crystal	space group	system	theory	result
monoclinic HfTi5C5	C2/m, no. 12	(0 1 0) slab, HfTi5C5 termination above HfTi5C5	DFT (r2SCAN)	surface relaxation Δz of the outer Ti atoms (relative to the slab center, outward positive) -0.10 Å; surface relaxation Δz of the outer Hf atoms (relative to the slab center, outward positive) -0.02 Å
trigonal AlSiP	P3m1, no. 156	selenium on the phosphorus site, 1b site (1/3, 2/3, 0.09), under the growth conditions most favorable for the defect	r2SCAN with HSE06 band edges	charge-state +1 formation energy (E_F at the VB maximum) -0.72 eV; charge-state 0 formation energy (E_F at the VB maximum) 0.89 eV